ZnSb2 [P43212], (100) surface, 8.9 Å film / hybrid DFT (HSE06) / surface formation energy: 0.47 J/m2